Computed values

According to r2SCAN+D4, a Cl<sub>I</sub> center in Rb<sub>3</sub>OI in Pm-3m, cubic (1 in 7) has an energy of substitution of -0.4 eV.
According to PBEsol, RbLiCdS2 in C2/m has a lowest Γ-point phonon frequency excluding acoustic modes (imaginary reported as negative) of 43.95 cm^-1.
According to HSE06, the (100) surface of CaGa2SiN4 in I-42m (4.9 Å film) has an electron affinity of 4.3 eV.
At the HSE06 level, Al<sub>5</sub>NP<sub>3</sub>As in Imm2, orthorhombic (remark: doubtful: it includes the strain energy of another functional's geometry) shows a ΔE<sub>f</sub> of -0.7 eV atom⁻¹.
At the sX-LDA level, the (11-20) surface of La2LuScO6 in P3m1 (5.6 Å film) shows an IP of 5.0 eV.
At the HSE06 level, Cd<sub>2</sub>Ge<sub>2</sub>As<sub>3</sub>P in C2, monoclinic shows an onset energy of strong light absorption (abs. coeff. 10/μm) of 1.998 eV, an optical reflectance for 589 nm light of 42.25 %, a 589 nm refractive index of 4.565, an Im(ñ) at 589 nm of 0.805, a 193 nm refractive index of 1.617 and an Im(ñ) at 193 nm of 2.538.
According to r²SCAN, Zr6Al2GaN3 in C2/m has a calculated density of 6.054 g cm⁻³, an average nearest-neighbor distance of 2.441 Å, a cell length a of 5.616 Å, a b-axis length of 9.730 Å, a unit-cell parameter c of 7.400 Å and an interaxial angle β in the conventional cell of 104.7 °.
At the HSEsol level, CuNiSr<sub>2</sub> (10-10) in P6<sub>3</sub>/mmc, hexagonal (3.6 Å film) shows a computed bandgap of 0.0 eV.